Computed values

| Formula | Symmetry | Method | Remark | Result |
|---|---|---|---|---|
| tetragonal GaZn₄Ag₃Sr₂ | P4̄m2 | r2SCAN | metallic, and in good metals electrons carry most of the heat | Pugh's ratio B/G 3.99; longitudinal elastic wave velocity (v_l) 3.47 km s⁻¹; transverse speed of sound 1.50 km s⁻¹; average acoustic velocity 1.70 km s⁻¹; Debye temperature 182 K; minimum lattice thermal conductivity 0.47 W/mK |
| orthorhombic Cu₄HfY₂Ge₄ | Immm | r2SCAN | - | unscreened Drude plasma energy 3.42 eV; minimum unscreened plasma energy over polarizations 2.60 eV; energy of the lowest plasmon mode 16.08 eV; absorptance averaged over the solar spectrum in the opaque limit 48 %; T_vis of a 10 nm film 24 %; spectral extent of optical hyperbolicity 0.00 eV |
| Pd8In2Bi | C2/m | r2SCAN | - | interband imaginary permittivity ε″ at 0.5 eV 75; interband imaginary permittivity ε″ at 0.75 eV 39; interband imaginary permittivity ε″ at 1 eV 27; interband imaginary permittivity ε″ at 1.25 eV 22; interband imaginary permittivity ε″ at 1.5 eV 20; interband imaginary permittivity ε″ at 2 eV 15 |
| orthorhombic Au₆TiY | Pmm2 | r2SCAN | - | Au–Au nearest-neighbor distance 2.80 Å; nearest-neighbour Ti–Au distance 2.83 Å; nearest-neighbour Y–Au distance 2.96 Å |